La2Os2Co (Cmce) | GGA-PBE | heat of formation -0.09 eV atom⁻¹
Ag9BiInSn (No. 38) | GGA-PBEsol | heat of formation -0.01 eV atom⁻¹
HfMo2N3 (P-3m1) | GGA-PBE | heat of formation -0.64 eV atom⁻¹
GeO3S (No. 11) | WC (remark: doubtful: it includes the strain energy of another functional's geometry) | heat of formation -1.12 eV atom⁻¹
Ag2CdPb (No. 216) | r²SCAN | heat of formation 0.14 eV atom⁻¹
In2BAlN4 (Pm) | PET-OMAD-S (machine-learned potential) | heat of formation -0.29 eV atom⁻¹
Cr2Si (No. 164) | GGA-PBE (remark: doubtful) | heat of formation -0.15 eV atom⁻¹
TaTiCN (P3m1) | PET-OMAD-S (machine-learned potential) | heat of formation -0.95 eV atom⁻¹